[r2SCAN + SOC] NbRh [P2/m, #10] (remark: not checked against measurements; the lattice has imaginary phonons at 295 K in one or more functionals): total Fermi surface area, summed over both spins = 38.7 Å⁻², ⟨vF⟩ = 4.69 ×10⁵ m/s, N(EF) = 0.956 states/(eV atom)
[transition-state theory with Eckart tunneling on PW6B95-D3(BJ)//ωB97X-D3(BJ)] gas-phase abstraction Ru(chd)(CO)3 + CH3 → Ru(cyclo[CH2CHCHCHCHCH])(CO)3 + CH4, chd: 1,3-cyclohexadiene (remark: not checked against measurements): log10 k_HPL at 100 °C (k in cm³/molecule/s) = -15.7, log10 k_HPL at 200 °C (k in cm³/molecule/s) = -15.2, log10 k_HPL at 300 °C (k in cm³/molecule/s) = -14.8, log10 k_HPL at 400 °C (k in cm³/molecule/s) = -14.5
[DD-r2SCAN] InGaZnO₄ [P2/m, #10], S_O defect, cations ordered, O site, first shell of 2 Ga + 2 Zn with mean distance 2.03 Å, m_tot = 0 μB at q = +2 and 1 μB at q = +1, metastable (not lowest-energy) state at q = +2 (remark: one charge is never the lowest (negative U); a lower electronic state was found; one vibration describes it poorly; such barriers missed their lab check, and real ones can be far lower): Eb,p (classical, CC diagram, q = +1 before capture) = 0.20 eV
[DFT (PBEsol)] Pt_2 cluster adsorbed on Cu(111), lowest-lying isomer found, unreacted with the support (remark: the same calculation in r2SCAN+rVV10 missed its lab check; the program warned about an electronic state): E_bind per atom, free-atom reference (positive = stable) = 5.19 eV
[r2SCAN+rVV10] amorphous SiO₂ surface bearing 4.1 OH per square nanometer, etch step (*O)3SiF + H2(g) → (*O)2SiHF + *OH (H2 breaking the Si-O back bond), site: Si, initial bonds: F 1.58 Å, O 1.60 Å, O 1.61 Å, O 1.63 Å, bond broken: 1.63 Å, cell area: 1.45 nm² (remark: this method missed its lab check on barriers; one patch of a glass that a learned potential made; one site of one small amorphous model; the reference surface relaxed to a lower form; the surface is metastable, as it has a lower form): activation energy Ea with respect to the adsorbed reactant state = 2.38 eV, ETS (relative to separated reactants) = 2.31 eV, reverse barrier = 2.15 eV
[RPBE-D3//r2SCAN+rVV10] F2 adsorbed on chlorinated monoclinic HfO2(-111), with 2.3 terminal Cl and 6.9 bridging Cl per nm², coverage 0.76 per nm², intact (remark: not checked against measurements; at best metastable, as a reacted form is lower in r2SCAN+rVV10): adsorption energy E_ads (negative = exothermic) = -0.18 eV
[HSE06-D3//r2SCAN+rVV10] ZrCl₄ adsorbed on the hydroxylated anatase TiO₂ (001) surface (4.7 terminal OH nm⁻²), 0.78 intact molecules per nm² (remark: not checked against measurements; the real surface's reconstruction is left out): adsorption energy E_ads (negative = exothermic) = -1.83 eV
[optB88-vdW//rev-vdW-DF2] reaction cyclo[C(CC)CCCHCHCH]* → cyclo[C(C)CCCHCHCH]* + C* on Ru(10-15) (remark: not checked against measurements): energy of reaction with all species adsorbed separately = 0.01 eV
[rev-vdW-DF2] NH₃(a) + Cl(a) → NH₂(a) + HCl(a) step on the Si termination of TiSi(210) (axis lengths b < c < a) (remark: this method missed its lab check; a lower minimum lies just before the saddle): energy barrier measured from the isolated adsorbed reactants = 1.75 eV
[r2SCAN+rVV10//rev-vdW-DF2] HCO on Rh(111) with 7.9 preadsorbed O atoms per nm², simulation cell of 1.01 nm² in the surface plane (remark: the same calculation in rev-vdW-DF2 missed its lab check on clean surfaces; the layer rearranges into a higher form than its reference, and a lower one may exist; the search may have missed a lower arrangement of the layer; the slab's lower magnetic state isn't used): formation energy w.r.t. CH₄(g) + H₂O(g) + H₂(g) = 2.25 eV
[PBEsol on r2SCAN geometries] Ir [Fm-3m], Co migration by the vacancy mechanism, on Ir's site, paired with a vacancy of Ir: local magnetic moment on Co in the transition state = 0.63 μ_B
[rev-vdW-DF2] WBr on tetragonal WSi₂(112) with Si termination (remark: this method missed its lab check): formation energy w.r.t. W(s) + HBr(g) + H₂(g) = -1.14 eV
[RPBE//rev-vdW-DF2] *SiH₄ → *SiH₃ + *H on Mo(110) predosed with bromine to 3.6 atoms nm⁻², simulation cell of 1.12 nm² in the surface plane (remark: not checked against measurements; an adsorbed state may be short-lived; it may split as it lands): energy of reaction with all species adsorbed separately = -0.49 eV
[scalar-relativistic LDA] an isolated pair of neutral Al and Ti atoms, lowest electronic state found, classical scattering by the repulsive part of the potential, by centre-of-mass energy (remark: not checked against measurements): elastic momentum-transfer cross section Qm at 100 eV = 3.11 Å², elastic momentum-transfer cross section Qm at 300 eV = 1.73 Å², elastic momentum-transfer cross section Qm at 1000 eV = 0.761 Å², elastic momentum-transfer cross section Qm at 3000 eV = 0.339 Å²
[LAK on r2SCAN geometries] amorphous In-Ga-Zn-O (In:Ga:Zn = 4:1:1), In atom (bonded to 5 O; to 4 O without the defect; 3.89 Å from the defect) at an O vacancy holding one H (charge -1; as H on metal; the missing O was bonded to 4 In; nearest metals In at 1.8 Å, In at 2.0 Å, In at 2.6 Å, In at 2.8 Å and In at 3.4 Å) (remark: such values missed their lab check, which had only other elements; a learned potential made the glass; it may ionize in a larger cell; metals trap two of the electrons, and in HSE06 such forms are almost never as stable as charge +1; the sign means little, as η is near 1): C_Q (e²qQ/h) of ¹¹⁵In = 171 MHz
[r2SCAN ΔSCF on r2SCAN+rVV10 geometries] β-Si₃N₄ (0001) facet functionalized with NH₂ at 6.0/nm² and NH at 6.0/nm², C atom (in C2H9N2Si; bonded to 3 H and N; one of 2 alike) of the adsorbed product of the step N-SiH(NMe2)2* + NH3 → N-SiH(NH2)(NMe2)* + HNMe2 (earlier: SiH(NMe2)3 binds at N-H and loses NMe2 as HNMe2), θ = 0.67 nm⁻² (remark: its lab check passed, but had no case like this; the product may have lower forms): C 1s binding energy (referenced to the vacuum level of the adsorbate-free surface, calibrated to one measured line) = 289.98 eV